compound  space group  system  theory  remark  specific surface energy [J m-2]
Ru₂PrB₂(101) slab  No. 70  -  r²SCAN  -  1.9
RuNi₂Ta(010) slab  No. 63  -  r²SCAN  -  2.6
Cd₃Ba₂O₅(001) slab  No. 71  -  r²SCAN  -  0.7
Al₂ZrGe(101) slab  No. 51  -  r²SCAN  -  1.2
Ga₆Rh₆Sr₅(211) slab  No. 229  -  r²SCAN  -  0.7
NdIr2Si2  I4/mmm  (104) surface  r²SCAN  -  1.8
orthorhombic SiS₂(100) slab  -  -  r2SCAN+rVV10  -  0.1
Sn₃Fe₂Mn(110) slab  No. 65  -  r²SCAN  -  1.0
Cd₃SiO₅(0001) slab  No. 160  -  r²SCAN  may be polar  0.9
La₂SrSe₄(100) slab  No. 122  -  r²SCAN  -  0.6
Ni₃La₂(0001) slab  No. 166  -  r²SCAN  -  0.4
TiMg₂B₄(0001) slab  No. 166  -  r²SCAN  -  1.1